Calculated properties

A neutral Ni-on-P antisite in MnNi5P in P4/mmm (28-atom cell, from the pure elements) was studied in r2SCAN+rVV10, where its defect formation energy equals 3.82 eV.

Within MS-PBEl, a neutral Se vacancy (site 3 of 5) in MgZn5SSe5 in Pm (24-atom cell, from the pure elements) (remark: doubtful: it includes the strain energy of another functional's geometry) is found to have a defect formation energy of 3.71 eV.

Within optPBE-vdW, a neutral H interstitial in Rh2Cu5 in P-1 (28-atom cell, Cu-rich) (remark: doubtful: it includes the strain energy of another functional's geometry) is found to have a defect formation energy of 0.29 eV.

Within rev-vdW-DF2, the neutral point defect Br_i in RuBr3 in P63/mcm, #193 (24-site supercell, μ_Ru at the Ru-rich limit) (remark: doubtful: it includes the strain energy of another functional's geometry) is found to have a defect formation energy of 2.29 eV.

Within hybrid DFT (HSE06), the neutral point defect V_Sn in a sheet of NbSn2S6 (36-atom supercell, elemental reference states) (remark: doubtful: it includes the strain energy of another functional's geometry) is found to have a defect formation energy of 3.09 eV.

The neutral point defect Al_Ga in GaAlB2P4 in Pm, #6 (64-atom supercell, elemental reference states) was studied in DFT (r2SCAN), where its defect formation energy equals -0.28 eV.

Within DFT (PBEsol), the neutral point defect V_N (next to 6 Sc) in ScInN2 in Pmmm, #47 (24-atom supercell, elemental reference states) is found to have a defect formation energy of 4.30 eV.

Within r2SCAN+SOC, a neutral Pd vacancy (site 2 of 7) in Pd11In5 in P2/m (32-atom cell, In-rich) (remark: doubtful: it includes the strain energy of another functional's geometry) is found to have a defect formation energy of 0.42 eV.

Within PET-OMAD-S (machine-learned potential), the neutral point defect N_i in ScCu4Al in F-43m, #216 (24-atom supercell, elemental reference states) is found to have a defect formation energy of 0.06 eV.

Within DFT-LDA, a neutral Ge vacancy in SrNiSn2Ge in I4mm (25-atom cell, from the pure elements) (remark: doubtful: it includes the strain energy of another functional's geometry) is found to have a defect formation energy of 1.53 eV.

The neutral point defect V_In (next to 2 Cl and 4 I) in In4ClI3 in Cmmm, #65 (32-atom supercell, elemental reference states) was studied in PET-OMat-S (machine-learned potential) (remark: doubtful: the cell's symmetry or starting geometry may have kept it from a lower structure), where its defect formation energy equals 0.26 eV.

A neutral Pt-on-Bi antisite in Sc6PtBi2 in P31m (27-atom cell, from the pure elements) was studied in PET-OMAD-S (machine-learned potential), where its defect formation energy equals -0.22 eV.

Within PET-MAD-S 1.6 (machine-learned potential), the neutral point defect V_Hf (site 3 of 4) in Hf4S3Se3Te2 in P3m1, #156 (36-atom supercell, elemental reference states) (remark: doubtful: it includes the strain energy of another functional's geometry) is found to have a defect formation energy of 5.15 eV.

The neutral point defect V_Ca in CaLaCuTe3 in Cmcm, #63 (36-atom supercell, elemental reference states) was studied in DFT (r2SCAN), where its defect formation energy equals 4.64 eV.

Within DFT (PBEsol), the neutral point defect Hf_i in HfZr6In in P4/mmm, #123 (32-atom supercell, elemental reference states) is found to have a defect formation energy of 3.27 eV.

The neutral point defect Cd_Te (next to 4 Cd) in CdZnTe2 in P-4m2, #115 (32-atom supercell, elemental reference states) was studied in MACE-MPA-0 (machine-learned potential), where its defect formation energy equals 2.27 eV.

A neutral La vacancy in La4Te7 in Cmm2 (33-atom cell, La-rich) was studied in r2SCAN+D3(BJ)-ATM (remark: doubtful: it includes the strain energy of another functional's geometry), where its defect formation energy equals 5.38 eV.

Within DFT (r2SCAN), the neutral point defect Rh_Ge (4-fold site) in La2Rh4ZnGe3 in P-4m2, #115 (30-atom supercell, elemental reference states) is found to have a defect formation energy of 1.10 eV.

A neutral Ni vacancy (12-fold site) in Sc3Ni7B2 in C2/m (36-atom cell, from the pure elements) was studied in hybrid DFT (HSE06) (remark: doubtful: it includes the strain energy of another functional's geometry), where its defect formation energy equals 2.32 eV.

The neutral point defect V_Ca in Ca2Au4Ga3Sn in P-4m2, #115 (30-atom supercell, elemental reference states) was studied in DFT (r2SCAN), where its defect formation energy equals 3.21 eV.

Within hybrid DFT (HSE06), the neutral point defect Al_Ga in GaAlN2 in P4/nmm, #129 (32-atom supercell, elemental reference states) is found to have a defect formation energy of -2.53 eV.

The neutral point defect V_Cd in sodalite-type Cd4Al6O12Te (46-atom supercell, elemental reference states) was studied in DFT (PBEsol), where its defect formation energy equals 5.52 eV.

The neutral point defect Ag_i in Sr2MgAg3Al4 in P-4m2, #115 (30-atom supercell, elemental reference states) was studied in DFT (r2SCAN) (remark: doubtful: it includes the strain energy of another functional's geometry), where its defect formation energy equals 1.22 eV.

A neutral Al vacancy in NaAlP2S6 in Fdd2 (40-atom cell, from the pure elements) was studied in SevenNet-0 (machine-learned potential), where its defect formation energy equals 4.27 eV.

A neutral O interstitial in Ba4Cu3O6Se in Im-3m (28-atom cell, from the pure elements) was studied in hybrid DFT (HSE06) (remark: doubtful: it includes the strain energy of another functional's geometry), where its defect formation energy equals -0.46 eV.

Within DFT (r2SCAN), the neutral point defect In_Mg (next to 12 Mg) in Mg7In in C2/m, #12 (32-site supercell, μ_In at the In-rich limit) is found to have a defect formation energy of -0.45 eV.

Within DFT (PBEsol), the neutral point defect Pt_Zn in Pt3Pd3Zn in P63/m, #176 (28-atom supercell, elemental reference states) is found to have a defect formation energy of 1.18 eV.

The neutral point defect Vac_Cd in a sheet of VCdI4 (36-atom supercell, elemental reference states) was studied in r2SCAN+D3(BJ)-ATM (remark: doubtful: it includes the strain energy of another functional's geometry), where its defect formation energy equals 1.96 eV.

The neutral point defect V_F in Rb2OsF2Cl4 in C2/m, #12 (36-atom supercell, elemental reference states) was studied in r2SCAN+D3(BJ), where its defect formation energy equals 4.83 eV.

Within r2SCAN+rVV10, the neutral point defect S_Mo (next to 6 S) in Mo3Re2S7Te3 in Cm, #8 (30-atom supercell, elemental reference states) is found to have a defect formation energy of 5.84 eV.

Within hybrid DFT (HSE06), the neutral point defect V_Ca in Na3Ca2TaO6 in Fddd, #70 (24-atom supercell, elemental reference states) (remark: doubtful: it includes the strain energy of another functional's geometry) is found to have a defect formation energy of 9.24 eV.

Within SCAN+rVV10, the neutral point defect V_P (site 1 of 6) in In2Ga5P6As in P1, #1 (42-atom supercell, elemental reference states) (remark: doubtful: it includes the strain energy of another functional's geometry) is found to have a defect formation energy of 2.88 eV.